Computed values

Q: What does r2SCAN on HSE06 geometries give for substitutional silver in diamond (C) (charge 0, spin 3/2, about Td symmetry, nucleus: C with 4 C at 1.54 to 1.56 Å, 2.96 Å from the atom with the most spin, mean of 12 alike) (remark: in a test radical the isotropic part was over 25% off the all-electron value)?
A: The isotropic ¹³C hyperfine coupling a is 4.28 MHz and the axial ¹³C hyperfine coupling b (A∥ = a + 2b) is -0.41 MHz.

Q: What does rev-vdW-DF2 give for the band of the rock of BH2 bonded to Ge (mixed with the bend of SiH bonded to Ge and two Si; one mode per cell) at the reacting site after the step BH3(g) → BH2* + H* (at two bonded surface atoms (bare Ge and bare Ge)) on H-terminated Si(110) (apart from the reaction site) (supercell cross-section 1.3 nm²) (remark: the product may have lower forms)?
A: The harmonic wavenumber is 618 cm-1.

Task: estimate the PBE0-D3(BJ) on a saddle from the learned potential OrbMol-v2 result for the vapor-phase oxidative addition (OA) step Pt(CH3)2(CO)2 + N2H4 → Pt(CH3)2(NH2)2(CO)2 (remark: not checked against measurements; DFT didn't confirm this saddle).
Answer: transition-state electronic energy relative to the separated reactants (singlet path) 334.2 kJ/mol

Q: What does r2SCAN on r2SCAN+rVV10 geometries give for 2H-WSe2 (P63/mmc) with Br on 6.25% of the Se sites (2.0×10²¹ cm⁻³) (bulk layered crystal, periodic array of neutral dopants, at the undoped r2SCAN+rVV10 lattice) (remark: not checked against measurements)?
A: The change from spin-orbit coupling in the Fermi level's depth in the band (undoped host with as many electrons in rigid bands) is -0.016 eV.

Task: estimate the ωB97X-D3(BJ) (ωB97X-V for some structures) result for an oxidative-addition intermediate in the homogeneous gas reaction between Mo(CO)5 and HBr that produces MoHBr(CO)5 (singlet state, after bond formation but before bond cleavage).
Answer: entropy at 298 K and 1 bar relative to the separated reactants -116.1 J/(mol K)

Task: estimate the RPBE//rev-vdW-DF2 result for the surface reaction RhCl(CO)2* + H* → Rh(CO)2* + HCl* on an Al/Rh-terminated RhAl(110) slab precovered with 11.9 H adatoms per nm² (cell cross-section 1.01 nm^2) (remark: the clean surface's value is doubtful).
Answer: energy of the transition state less that on the clean surface, both relative to the gas 0.40 eV

Q: What does rev-vdW-DF2 give for an ordered monolayer of C6H6O (R-OH → RO* + H*, R = phenyl, H* on a surface anion) on bare rutile TiO2(110) (5.23 molecules per nm², 2 per cell) (remark: this kind of calculation missed its lab check; sensitive to the slab's thickness; such tilts were far too large; not every molecule is bonded to the surface; protons moved, so the layer isn't quite the equation's product)?
A: The mean tilt of the tails from the surface normal is 12.5 degrees.

Q: What does HSE06 give for Be on Ga's site next to Be on Ga's site in β-Ga2O3 [C2/m] (charge -1, spin 1/2, on the Ga site with 4 O at a mean 1.84 Å and the Ga site with 4 O at a mean 1.84 Å, about Cs symmetry, nucleus: Ga with 6 O at 1.92 to 2.12 Å, 2.12 Å from the atom with the most spin)?
A: The net spin on the atom (in its Voronoi cell) is -0.007 electrons, the net s spin on the atom (in its PAW sphere) is -0.003 electrons and the net p spin on the atom (in its PAW sphere) is -0.006 electrons.